| Compound | Space group | Case | Method | Remark | Result |
|---|---|---|---|---|---|
| Cu | Fm-3m, #225 | unsupported (110) film with a thickness of 0.88 nm, made, 7-atomic-layer-thick film | RPBE on rescaled r2SCAN geometries | - | N(EF) 0.313 states/(eV atom) |
| Ir | Fm-3m | free-standing 0.81 nm diameter [111] nanowire, 24 atoms per repeat | RPBE on rescaled r2SCAN geometries | functionals differ widely on its moments | N(EF) 1.72 states/(eV atom) |
| Rh | Fm-3m, #225 | unsupported (110) film with a thickness of 0.67 nm, made, 5 atomic layers thick, top surface covered by an ordered chlorine overlayer at 9.8 atoms nm⁻² | DFT (r2SCAN) | magnetic here, unlike the bulk, perhaps spuriously; functionals differ widely on its moments | density of states at the Fermi energy per conductor atom 1.40 states/(eV atom) |
| RuAl | Pm-3m, #221 | unsupported (100) film with a thickness of 0.45 nm, made, 3 atomic layers, symmetric Al termination | DFT (r2SCAN) | magnetic here, unlike the bulk, perhaps spuriously | N(EF) 0.438 states/(eV atom) |
| CoSi2 | Fm-3m, #225 | germanium atoms randomly occupying silicon lattice sites, 18% of Si sites, equivalent to 12.1 per 100 total lattice sites | r2SCAN on PBEsol geometries | - | N(EF) 0.31 states/(eV atom) |
| TiSi2 | Cmcm, #63 | randomly located oxygen interstitial defects (O_i), 6.1 defects per 100 lattice sites | DFT-PBEsol | - | N(EF) 0.35 states/(eV atom) |
| W | Im-3m, #229 | unsupported (111) film with a thickness of 3.02 nm, made, 33-atomic-layer-thick film | PBEsol + non-self-consistent spin-orbit coupling on rescaled r2SCAN geometries | - | N(EF) 0.436 states/(eV atom) |
| Ta | Im-3m, #229 | silicon atoms randomly occupying tantalum lattice sites, 12.0 defects per 100 lattice sites | r2SCAN on PBEsol geometries | - | N(EF) 0.89 states/(eV atom) |
| NiAl | Pm-3m, #221 | free-standing [111] nanowire (d = 1.27 nm), 54 atoms/cell, cell formula Al27Ni27 | RPBE on rescaled r2SCAN geometries | - | N(EF) 0.605 states/(eV atom) |
| Al3Sc | Pm-3m | free-standing 0.24 nm thick (111) film, 1 atomic layer | DFT (r2SCAN) | - | N(EF) 0.867 states/(eV atom) |
| Al3Ti | I4/mmm, #139 | unsupported (001) film with a thickness of 1.93 nm, made, D022 structure, 9 atomic layers, both faces Al-terminated | RPBE on rescaled r2SCAN geometries | - | N(EF) 0.433 states/(eV atom) |
| TiN | Fm-3m, #225 | random vacancies on the Ti sublattice, 12% of Ti sites, equivalent to 5.8 per 100 total lattice sites | DFT-PBEsol | - | N(EF) 0.30 states/(eV atom) |
| Ni2Al3 | P-3m1 | randomly placed Ni atoms on Al sites, 6.0 per 100 lattice sites, or 10% of the Al sites | r2SCAN on PBEsol geometries | - | N(EF) 0.41 states/(eV atom) |
| ZrSi | Cmcm | randomly placed Zr vacancies, 6.2 per 100 lattice sites, or 12% of the Zr sites | r2SCAN on PBEsol geometries | - | N(EF) 0.40 states/(eV atom) |
| WC | P-6m2, #187 | unsupported (0001) film with a thickness of 0.99 nm, made, 7 atomic layers, symmetric W termination | PBEsol + non-self-consistent spin-orbit coupling on rescaled r2SCAN geometries | - | N(EF) 0.251 states/(eV atom) |
| RhAl | Pm-3m | randomly placed interstitial H atoms, 2.8 per 100 lattice sites | DFT-PBEsol | - | N(EF) 0.34 states/(eV atom) |